Calculated properties

- monoclinic hafnium dioxide, interstitial iridium, charge +2, spin 1/2, about Ci symmetry, nucleus: Hf with 7 O at 2.04 to 2.23 Å, 7.03 Å from the atom with the most spin, mean of 2 alike: DD-PBE0 on HSE06 geometries (remark: hardly checked against measurements for such a metal; the isotropic part lacks core polarization) isotropic ¹⁷⁷Hf hyperfine coupling a 2.19 MHz, axial ¹⁷⁷Hf hyperfine coupling b (A∥ = a + 2b) 0.12 MHz